Compound  System  Functional  Remark  Result
TiN(111), with a full layer of NH in the places of the next N  surface Ti atom (bonded to 3 N, and to 2 F of the adsorbate; 1.0 Å above the adsorbate-free surface's top heavy atom) beside reacted ClF3 (split into ClF2 (on Ti) and F (on Ti)), coverage 1.08 per nm²  RPBE ΔSCF on r²SCAN+rVV10 geometries  its lab check passed, but had no case like this; an idealized termination; its calibration, in a metal, may not carry over; other products may be lower  Ti 2p3/2 core-level binding energy relative to EF (calibrated against one experimental peak) 456.01 eV
chlorinated rutile TiO2(110), with 2.6 terminal Cl and 2.6 bridging Cl per nm²  surface Ti atom (bonded to 5 O and Cl; 2.7 Å below the adsorbate-free surface's top heavy atom) beside reacted F2 (split into 2 × F (on Ti)), coverage 0.87 per nm²  HSE06 ΔSCF on r²SCAN+rVV10 geometries  its lab check passed, but had no case like this; its calibration, in a metal, may not carry over; other products may be lower; less sure, as electrons probably drifted into a level that the hole pulls down; less sure for a transition metal in a compound  Ti 2p3/2 BE (vs. E_vac of the adsorbate-free surface, one-point calibration to experiment) 464.47 eV